Calculated properties

1. In2O3 (Ia-3) with Mo on 6.25% of the In sites (1.9×10²¹ cm⁻³), periodic array of neutral dopants, site beside 6 O, at the undoped r2SCAN lattice, site symmetry -3, no spin-orbit coupling: HSE06 on r2SCAN geometries (remark: not checked against measurements; another form is close in energy, and other methods may prefer it) conduction-band velocity normalised to the undoped value, after correction for supercell folding, at the energy to which one electron per dopant would fill the band 0.97, unfolded CB spectral weight at E_F assuming 1 e⁻ per dopant 95 %, Mo contribution to the conduction band at the energy reached by filling it with one electron per dopant 1.9 %, contribution of the replaced host atom to the conduction band before doping, at the Fermi level for one electron per dopant 3.4 %
2. low-cristobalite SiO2(101) (single-silanol coverage: 4.9 nm⁻²), band of the rock of CH3 bonded to N (mixed with the antisymmetric deformation of CH3 bonded to N; the highest in wavenumber of 5 such; one mode per cell) at the reacting site after the step O-H* + SiMe2(NMe2)2 → O-SiMe(NMe2)2* + CH4, computational cell 1.6 nm² in area: GGA-PBEsol (remark: such values missed their lab check in r2SCAN+rVV10; the product may have lower forms) harmonic frequency 1285 1/cm